Task: estimate the DFT (r2SCAN) result for a neutral V_Cs center (site 2 of 2) in KCs₃Cl₄ [Cmmm, No. 65] (32 atoms per supercell).
Answer: cell spin magnetic moment 0.999 μB and maximum local spin moment 0.134 μB

Task: estimate the r2SCAN+D3(BJ)-ATM result for a N_O center (site 5 of 8) in GaSc₃Mg₂O₈ [Cm, No. 8] (on 1 of 16 sublattice sites).
Answer: cell spin magnetic moment 1 μB and maximum local spin moment 0.689 μB